1. amorphous oxide with a metal composition of In:Ga:Zn = 10:1:1, H atom (neighbours In at 1.98 Å (which has 5 O), In at 2.00 Å (3 O); nearest O at 2.58 and 2.60 Å) at an O vacancy holding one H (charge 0; as H on metal; the missing O was bonded to 4 In; nearest metals In at 1.9 Å, In at 2.0 Å, In at 2.5 Å, In at 2.9 Å and In at 4.1 Å): DFT (r2SCAN) (remark: not checked against measurements; a learned potential made the glass; it may ionize in a larger cell; this form is never the stable one in HSE06) isotropic ¹H hyperfine coupling 302 MHz, principal ¹H hyperfine value (smallest in size) 297 MHz, principal ¹H hyperfine value (middle in size) 298 MHz, principal ¹H hyperfine value (largest in size) 312 MHz
2. Ge-I, Hg_Ge, at the measured lattice, charge 0, spin 1, about C3v symmetry, nucleus: Hg with 4 Ge at 2.50 to 2.57 Å, part of the defect and with the most spin: PBEsol on HSE06 geometries (remark: the ground state is unsure; probably depends on the cell's size; sensitive to the k-mesh) net spin on the atom (in its Voronoi cell) 0.135 electrons
3. fluorinated monoclinic ZrO2(-111), with 18.0 F per nm², top Zr atom (originally bonded to 6 F; already out on the surface, 6.4 Å from its lattice site) carrying 1 DME (DME = 1,2-dimethoxyethane), in a rebuilt form of the surface, 1.33 nm² cell: r2SCAN+rVV10 (remark: includes a rearrangement of the surface; the surface has many rebuilt forms, and lower ones may exist; the surface is metastable, as it has a lower form) Bader charge of the Zr atom 2.83 e, total Bader charge of the ligands 0.21 e, outward displacement of the Zr atom -0.60 Å, length of the Zr atom's shortest bond to the surface 2.05 Å, number of the Zr atom's remaining bonds to the surface 4
4. TiSi₂ (space group Cmcm, No. 63), calcium diffusion by exchange with a vacancy, on the Si site, paired with a V_Si, axes a < c < b: PBEsol on r2SCAN geometries (remark: not checked against measurements) solute-vacancy binding energy (positive if they attract) 1.43 eV
5. interstitial Co in Si-rich a-SiN:H (13 at.% H), +1 charge state, average over supercells: PBEsol on r2SCAN geometries (remark: not checked against measurements; the glass is a bond-switching model) barrier to migrate 10 Å from its lowest site 2.52 eV
6. single Ru adatom on Co-substituted Ta(110) (Co in 1/4 of the top layer): DFT-PBEsol (remark: the same calculation in r2SCAN+rVV10 missed its lab check on metal adatoms; the adatom is metastable, as it's lower once it enters or rearranges the surface; it's partly embedded in the top layer; the added element's arrangement is assumed) adsorption energy from the free atom (negative if bound) -7.595 eV
7. the aqueous cleavage of the Si-Ge bond of SiH2(GeH3)-GeH3 (a cluster model of SiGe) by OH⁻, 1 further explicit water, etchant at 1 mol/L, associative path: DLPNO-CCSD(T)/CBS//B3LYP-D4 plus ωB97M-V/SMD solvation (remark: this method missed its lab check; with so few waters the separated reactants lie too high, so the etchant seems too reactive) Gibbs energy of the reactant complex relative to the separated reactants (25 °C) 26.7 kJ/mol, Gibbs energy of the first transition state relative to the separated reactants (Si-O forms, 25 °C) 44.6 kJ/mol, Gibbs energy of the first intermediate relative to the separated reactants (adduct, 25 °C) -8.5 kJ/mol, Gibbs energy of the second transition state relative to the separated reactants (Si-Ge breaks, 25 °C) 14.6 kJ/mol, Gibbs energy of the second intermediate relative to the separated reactants (with the bond broken and a new group on the center, 25 °C) -16.2 kJ/mol, Gibbs energy of the third transition state relative to the separated reactants (H transfer, 25 °C) -1.4 kJ/mol
8. MgAl2O4 spinel (space group Fd-3m), Ta on Al's site: hybrid DFT (HSE06) distance from the Ta atom to its nearest neighbour, O (charge +2) 1.97 Å, displacement of the Ta atom from the lattice site (charge +2) 0.00 Å, distance from the Ta atom to its nearest neighbour, O (charge +1) 1.98 Å, displacement of the Ta atom from the lattice site (charge +1) 0.00 Å, distance from the Ta atom to its nearest neighbour, O (charge 0) 2.08 Å, displacement of the Ta atom from the lattice site (charge 0) 0.00 Å
9. intermediate of the gas-phase ligand exchange ScCp2Cl + Al(CH3)3 → Sc(CH3)Cp2 + Al(CH3)2Cl, S = 0, new bonds formed and old bonds not yet broken: PBE0-D3(BJ)//ωB97X-D3(BJ) (remark: not checked against measurements) enthalpy at 298 K relative to the separated reactants -113.3 kJ/mol
10. a-SiO₂ (4.1 F/nm²), etch step (*O)3SiF + HF(g) + H2O(g) → (*O)2SiF2 + *OH + H2O(g) (HF breaking the Si-O back bond, with H2O as the proton's relay), 1.45 nm² slab cell, reaction at the Si with starting bonds of 1.56 Å to F and 1.61, 1.62 and 1.64 Å to O, of which the 1.64 Å one is cleaved: r2SCAN+rVV10 (remark: this method missed its lab check on barriers; one patch of a glass that a learned potential made; one site of one small amorphous model; the surface is metastable, as it has a lower form) activation barrier (from the adsorbed state) 0.92 eV, transition-state energy (relative to the separated reactants) -0.24 eV, reverse barrier (from the adsorbed products) 1.60 eV
11. α-Al₂O₃ (space group R3̄c, No. 167), Ga_Al-Va_Al pair, charge 0, spin 3/2, about C1 symmetry, nucleus: Ga with 6 O at 1.87 to 2.06 Å, part of the defect, 2.03 Å from the atom with the most spin: hybrid DFT (HSE06) (remark: a state with opposed spins is lower; the ground state is unsure; the isotropic part lacks core polarization) isotropic ⁶⁹Ga hyperfine coupling a -29.9 MHz, axial ⁶⁹Ga hyperfine coupling b (A∥ = a + 2b) 0.84 MHz
12. hydroxylated m-HfO₂(1̄11) with terminal and bridging OH coverages of 2.3 and 2.3 nm⁻², C atom (in C9H24HfN3; bonded to 3 H and N; one of 3 alike) of the adsorbed product of the step O-H* + Hf(NEtMe)4 → O-Hf(NEtMe)3* + HNEtMe, adsorbed at an areal density of 0.76/nm²: r2SCAN ΔSCF on r2SCAN+rVV10 geometries (remark: not checked against measurements; the product may have lower forms) core-level C 1s binding-energy shift (relative to C bonded to 3 H and N in gaseous Hf(NEtMe)4, a mean over 4 such atoms) -0.11 eV, initial-state part of the C 1s shift (relative to C bonded to 3 H and N in gaseous Hf(NEtMe)4, a mean over 4 such atoms) 0.62 eV, final-state (screening) part of the C 1s shift (relative to C bonded to 3 H and N in gaseous Hf(NEtMe)4, a mean over 4 such atoms) -0.73 eV
13. gaseous Ir(CH3N(CH3)NH)Cl2: PW6B95-D3(BJ)//ωB97X-D3(BJ) (remark: strong spin-orbit coupling is left out) energy of the triplet relative to the singlet 19.0 kJ/mol
14. the reaction AlH(CH3)2* → AlH(CH3)* + CH3* on Al-terminated RuAl(100) precovered with 1.9 chd per nm², 1.61 nm² cell, chd: 1,3-cyclohexadiene: rev-vdW-DF2 (remark: this method missed its lab check on clean surfaces' barriers; the clean surface's cell may differ in width) energy of the transition state less that on the clean surface, both relative to the gas 0.26 eV
15. reaction Co(CH₂CHCH₂)(CO)₃* → Co(CH₂CHCH₂)(CO)₂* + CO* on Co/Si-terminated CoSi(100) precovered with 6.4 Cl per nm², supercell area of 1.56 nm²: optB88-vdW//rev-vdW-DF2 (remark: the same calculation in rev-vdW-DF2 missed its lab check on clean surfaces' barriers; the surface itself rearranges; the layer rearranges into a higher form than its reference, and a lower one may exist; the barrier may be too high, as the path starts above the reactants' lowest state; the saddle has no imaginary mode on a rigid slab) activation barrier from the adsorbed reactant 0.99 eV
16. the reaction Co(iPr-dad)2(g) + AlH(CH3)2(g) → CoAl(s) + 14/3 CH3CCH(g) + 4 HCN(g) + 49/6 H2(g), iPr-dad: 1,4-diisopropyl-1,4-diazabutadiene: r2SCAN+rVV10//rev-vdW-DF2 (remark: this method missed its lab check, putting depositions too far uphill) electronic reaction energy 18.23 eV, reaction free energy with each gas at 1 bar (200 °C) 5.68 eV, reaction free energy with each gas at 1 bar (300 °C) 3.53 eV, reaction free energy with each gas at 1 bar (400 °C) 1.37 eV